Simulation summary

rev-vdW-DF2 gives the reaction EtCpH* → (EtCp)* + H* on Si-terminated NiSi2(111) (EtCpH: 1-ethylcyclopentadiene) a C-H bond length in the transition state (breaking bond) of 1.50 Å, an absolute value of the transition-state imaginary frequency, frozen slab of 971 1/cm, a net atomic Bader charges summed over the adsorbate in the transition state of -0.54 e and a zero-point vibrational energy correction to the forward reaction barrier of -0.19 eV.